DFT results

## AlN, Mg-O pair (Mg_Al–O_N), most stable configuration of each charge state
HSEsol results
remark: not checked against measurements
V_rel (q = +1, E_F = VBM): 3.6 Å³
ΔV_rel (q = +1, E_F = E_C): 10.5 Å³
dE_f/dε_∥ ((001) biaxial strain, tension positive, charge state +1, E_F = E_VBM): -44 meV/%
strain sensitivity of the defect formation energy under [100] uniaxial tensile stress, signed minimum over orientations (q = +1, Fermi level at VBM): -17 meV/%
formation energy change per unit tensile strain under [100] uniaxial stress, highest value over orientations, q = +1, E_F at the valence band maximum: -12 meV/%

## TaN (#189), O hopping between interstitial positions, via kick-out of N by O, at the rate-limiting saddle point for 3D diffusion, O coordinated by 4 Ta and 2 N, host N off-lattice
DFT-r2SCAN results
remark: rough, from a coarse k-mesh
trace of the relaxation volume tensor: 10.4 Å³

## OsSi (#221), N interstitial defect (N_i)
DFT-r2SCAN results
relaxation volume V_rel calculated with a supercell of 216 lattice sites: 10.8 Å³
separation between the defect atom and its nearest Si neighbour: 1.76 Å
Q_Bader(N), defect atom: -2.01 e

## Si, Cu interstitial defect (Cu_i), most stable configuration of each charge state
DFT-HSE06 results
relaxation volume ΔV_rel of the 0 charge state: 4.8 Å³
rate of change of formation energy with (001) in-plane biaxial tensile strain at charge 0: -37 meV/%
∂E_form/∂ε for [110] uniaxial loading with free lateral relaxation, tensile strain positive, charge 0: -17 meV/%

## 4H-SiC (#186), Al-vacancy pair (Al_Si–V_Si), in the most stable geometry along its diffusion pathway
DFT-PBEsol results
remark: a rival form or path lies close; the pair may not be bound; not checked against measurements
V_rel (q = -1, E_F = VBM): -6.0 Å³
ΔV_rel (q = -1, E_F = E_C): -6.2 Å³

## cubic Sc2O3 (Ia-3), F on O's site, in its lowest form at each charge
DD-r2SCAN results
remark: not checked against measurements
relaxation volume ΔV_rel of the 0 charge state: 3.6 Å³

## zircon-type ZrSiO4, H-H pair (H_i–H_i), most stable configuration of each charge state
DD-r2SCAN results
remark: the pair may not be bound; not checked against measurements
V_rel (q = -2, E_F = VBM): 6.4 Å³
ΔV_rel (q = -2, E_F = E_C): -2.2 Å³
dE_f/dε_∥ ((001) biaxial strain, tension positive, charge state -2, E_F = E_VBM): -87 meV/%
strain sensitivity of the defect formation energy under [100] uniaxial tensile stress, signed minimum over orientations (q = -2, Fermi level at VBM): -71 meV/%
formation energy change per unit tensile strain under [100] uniaxial stress, highest value over orientations, q = -2, E_F at the valence band maximum: -12 meV/%

## CaSi (#63), off-center O on Si's site
DFT-r2SCAN results
remark: a host atom left its site as it relaxed
relaxation volume V_rel calculated with a supercell of 192 lattice sites: 4.2 Å³
separation between the defect atom and its nearest Ca neighbour: 2.14 Å
displacement of the O defect atom from its site center: 1.36 Å
Q_Bader(O), defect atom: -1.51 e

## wurtzite ZnO (P63mc), interstitial O, in its lowest form at each charge
DD-r2SCAN results
remark: not checked against measurements
relaxation volume ΔV_rel of the 0 charge state: 10.7 Å³
rate of change of formation energy with (001) in-plane biaxial tensile strain at charge 0: -124 meV/%
minimum ∂E_form/∂ε over orientations, uniaxial tension along [100] with lateral relaxation, charge state 0: -45 meV/%
strain sensitivity of the defect formation energy under [100] uniaxial tensile stress, signed maximum over orientations (q = 0): -12 meV/%

## cubic Y2O3, Na interstitial defect (Na_i), in the most stable geometry along its diffusion pathway
DFT-HSE06 results
remark: a rival form or path lies close; not checked against measurements
V_rel (q = +1, E_F = VBM): 6.8 Å³
ΔV_rel (q = +1, E_F = E_C): 11.4 Å³

## baddeleyite (ZrO2), Zr-site Sb (Sb_Zr), most stable configuration of each charge state
DFT-HSE06 results
remark: not checked against measurements
V_rel (q = +1, E_F = VBM): -0.1 Å³
ΔV_rel (q = +1, E_F = E_C): -0.6 Å³
dE_f/dε_∥ ((001) biaxial strain, tension positive, charge state +1, E_F = E_VBM): 135 meV/%
∂E_form/∂ε for [100] uniaxial loading with free lateral relaxation, tensile strain positive, charge +1, Fermi energy at the VBM: 41 meV/%

## TiAl (#123), O hopping between interstitial positions, highest-energy transition state of (001) in-plane migration, O with 4 Al and 2 Ti neighbors
DFT-r2SCAN results
remark: run without spin, though r2SCAN would give the crystal moments; rough, from a coarse k-mesh
trace of the relaxation volume tensor: 5.2 Å³